Q: What does HSE06 give for Y10PN [P2/m]?
A: The V/N is 29.3 Å³/atom.

Q: What does PBEsol give for AlZnBO4 [I-4, #82] (+0.8% (001) biaxial strain)?
A: The V/N is 10.2 Å³/atom.